DFT results

Crystal; Space group; System; Theory; Calculated band gap [eV]
TaAlO4; No. 109; biaxial ε∥ = -1.5%, (001) plane; HSE06@PBE; 4.50